Computed values

With r2SCAN with spin–orbit coupling + Boltzmann transport with a constant relaxation time, we obtain for ZrPtGa (No. 190) (r2SCAN structure) (remark: the same calculation in r2SCAN missed its lab check on Hall coefficients for a constant mean free path; so anisotropic that a polycrystal's value can lie far from the mean) a 295 K ordinary Hall coeff. (low field, B along a, − for electrons, + for holes) of -15.6 ×10⁻¹⁰ m³/C, an ordinary part of the weak-field Hall coefficient at 295 K for H//c (R_H < 0 if electron-like) of 9.88 ×10⁻¹⁰ m³/C and an ordinary Hall coefficient R_0 in the weak-field limit at 295 K, averaged over directions (negative for electron-like carriers) of -7.08 ×10⁻¹⁰ m³/C.